First-principles data

| Compound | Symmetry | System | Method | Remark | Uniaxial stress, positive in tension [GPa] |
|---|---|---|---|---|---|
| orthorhombic AuPdSn8 | C222 | +1.6% uniaxial strain along [010] | PBEsol | - | 0.540 |
| monoclinic CuGaO8W2 | P2 | -3.6% uniaxial strain along [001], other dimensions held | r²SCAN | - | -12.62 |
| rhombohedral ordered Ge1.5Si1.5N4 | R3 | +1.5% uniaxial strain along [0001], other dimensions held | PBE | - | 6.438 |
| monoclinic Al5CuNi2Ru2 | P2/m | +2.4% uniaxial strain along [001], other dimensions held | PBEsol | doubtful | 6.527 |
| hexagonal AlC6Ta8Ti | P-6m2 | -2% uniaxial strain along [11-20] | PBE | - | -7.340 |
| trigonal ordered Si0.125Ge0.875 | P3m1 | -4.5% uniaxial strain along [0001] | PBEsol | - | -6.721 |
| aktashite (As4Cu6Hg3S12) | - | +1.5% uniaxial strain along [0001] | revPBE+D3(BJ) | - | 1.020 |
| orthorhombic FeMnNi9Pt | Amm2 | +4.5% uniaxial strain along [100], other dimensions held | PBEsol | doubtful | 11.99 |
| monoclinic ordered Ge2.5Si0.5N4 | Pm | +2% uniaxial strain along [001], other dimensions held | PBE | - | 5.901 |
| AlCu | R-3m | -1.2% uniaxial strain along [0001] | rVV10 | doubtful | -2.304 |
| orthorhombic PdPtSn8 | C222 | +3% uniaxial strain along [100] | PBEsol | - | 2.661 |
| cubic CdNi3O4 | Pm-3m | +1% uniaxial strain along [111], other dimensions held | PBEsol | - | 2.424 |
| HfSiO4 | P2 | -2.25% uniaxial strain along [010], other dimensions held | r²SCAN | - | -2.898 |
| Cd2WMoO8 | P2 | +2.4% uniaxial strain along [001], other dimensions held | PBEsol | - | 5.125 |
| rhombohedral InN7Sc6 | R-3m | -3% uniaxial strain along [11-20], other dimensions held | PBEsol | - | -13.88 |
| SbSI | P21/m | -1% uniaxial strain along [100] | rev-vdW-DF2 | - | -0.281 |
| corundum-type indium sesquioxide | - | +2.25% uniaxial strain along [11-20], other dimensions held | PBEsol | - | 6.044 |
| rhombohedral ordered GeTe0.25Se0.75 | R3m | +3.6% uniaxial strain along [0001], other dimensions held | PBEsol | - | 1.685 |
| trigonal CrCuSeTe | P3m1 | +1.6% uniaxial strain along [0001] | PBEsol | doubtful | 0.962 |
| rhombohedral barium titanium oxide | R3m | -3.6% uniaxial strain along [1-100], other dimensions held | PBE | - | -9.478 |
| monoclinic ordered In0.4Ga0.6As | C2 | -3.6% uniaxial strain along [100], other dimensions held | PBEsol | - | -4.200 |
| hexagonal zinc telluride | P6_3mc | -2% uniaxial strain along [0001] | PBEsol | doubtful | -1.897 |
| monoclinic ordered Si0.5Ge0.5 | Cm | +3% uniaxial strain along [100], other dimensions held | PBEsol | - | 4.827 |
| tetragonal tungstic oxide | P4/nmm | +2.25% uniaxial strain along [001] | PBEsol | - | 3.422 |
| rhombohedral Ag2AlCu2 | R3m | +3.6% uniaxial strain along [0001] | PBEsol | doubtful | 5.125 |
| rhombohedral Au4BiIn | R3 | -1.5% uniaxial strain along [0001] | LDA | - | -1.204 |
| tetragonal Al2CuNi | P4/mmm | +3% uniaxial strain along [001], other dimensions held | PBE | doubtful | 4.443 |
| trigonal C2PbSi2Sn | P3m1 | -1.2% uniaxial strain along [0001] | rev-vdW-DF2 | - | -1.131 |
| stannite Cu2MnSnS4 | I-42m | -0.75% uniaxial strain along [100] | PBE | doubtful | -0.124 |
| antiperovskite AlNTi3 | - | +2% uniaxial strain along [110] | PBEsol | - | 1.932 |
| LiLaBi2 | P4/nmm | -1.5% uniaxial strain along [110] | r²SCAN | - | -1.594 |
| tetragonal AgCo4Cu3 | I4/mmm | +2.4% uniaxial strain along [001], other dimensions held | PBE | doubtful | 4.759 |